DFT results

When the (101) facet of defect chalcopyrite HgGa2Te4 in I-4 is calculated with r2SCAN+rVV10, the E_surf is 0.44 J/m2.

We ran DFT-r2SCAN on the (111) facet of MnNi6Ge in Fm-3m and found that its E_surf is 1.89 J/m2.

When the (211) facet of Cd6GeO8 in Fm-3m is calculated with DFT-r2SCAN (remark: perhaps lowered by a distortion), the E_surf is 1.33 J/m2.

When the (100) facet of In2HfS3 in P21/m is calculated with r2SCAN+rVV10, the E_surf is 0.26 J/m2.

When the (31-1) facet of Sr2RuTaO6 in C2/m is calculated with DFT-r2SCAN, the E_surf is 1.42 J/m2.

When the (110) surface of Mg2Ru3O8 in C2/m is calculated with DFT-r2SCAN (remark: may be polar), the E_surf is 1.30 J/m2.

When the (111) facet of Li2SrAg2 in P4/mmm is calculated with DFT-PBEsol, the E_surf is 0.58 J/m2.

We ran DFT-r2SCAN on the (10-1) surface of ScTa3O9 in P21/m and found that its E_surf is 1.07 J/m2.